Calculated properties

Q: What does PBEsol give for AuCdAlS3 (Cm)?
A: The theoretical Eg is 0.41 eV.

Task: estimate the optB86b-vdW result for In2Al2AsSb3 (R3m, no. 160) (same cell size and shape as In2Al2PSb3).
Answer: theoretical Eg 0.00 eV

Task: estimate the WC result for CsTlPb2Cl6 (R3).
Answer: theoretical Eg 2.64 eV

Task: estimate the LDA result for Y4Au3Li (P4/mmm, no. 123).
Answer: theoretical Eg 0.00 eV

Task: estimate the GW (G0W0 from HSE06) result for RbB2NbO6 (R-3).
Answer: theoretical Eg 4.74 eV

Task: estimate the r2SCAN result for TiTa2CN2 (P3m1, no. 156) (same cell size and shape as TiW2CN2).
Answer: theoretical Eg 0.00 eV

Task: estimate the HSE06 result for hexagonal TiB2 ((10-10) biaxial strain, ε = -1.2%).
Answer: theoretical Eg 0.00 eV
In experiments on unstrained TiB2 (P6/mmm), the band gap is 0 eV (a metal, no gap).

Task: estimate the HSE06 result for CsF2 (I4/mmm, no. 139) (+1.8% shear, axes [110] and [001]).
Answer: theoretical Eg 0.00 eV

Task: estimate the HISS+SOC result for Hf2Cu2Si2AsP (P4mm, no. 99).
Answer: theoretical Eg 0.00 eV

Task: estimate the PBEsol result for IrPdCuGa (F-43m, no. 216) (external pressure of 10 GPa).
Answer: theoretical Eg 0.00 eV

Task: estimate the PBEsol result for Hf5ZrGa2N2 (Amm2, no. 38).
Answer: theoretical Eg 0.00 eV

Task: estimate the HSE06 result for MgZn4Se3Te2 (R3m, no. 160).
Answer: theoretical Eg 1.56 eV